First-principles data

compound, symmetry, theory, result
F₆VW, R3̄, r2SCAN+U, second-order elastic constant C15 2.7 GPa
AlGaTe₃, Cc, r2SCAN+rVV10, second-order elastic constant C11 61.9 GPa; second-order elastic constant C12 18.5 GPa; second-order elastic constant C13 13.2 GPa; second-order elastic constant C22 53.0 GPa; second-order elastic constant C23 12.3 GPa; second-order elastic constant C33 76.0 GPa
Al₂O₁₅Ti₇, P1̄, r2SCAN+U, second-order elastic constant C24 -17.4 GPa; second-order elastic constant C25 -0.4 GPa; second-order elastic constant C26 -0.8 GPa; second-order elastic constant C34 15.0 GPa; second-order elastic constant C35 -0.5 GPa; second-order elastic constant C36 0.1 GPa
Mg₃O₁₆V₈Zn, C2, r2SCAN+U, second-order elastic constant C44 91.5 GPa; second-order elastic constant C55 76.7 GPa; second-order elastic constant C66 91.9 GPa; second-order elastic constant C15 -2.1 GPa; second-order elastic constant C25 0.0 GPa; second-order elastic constant C35 2.0 GPa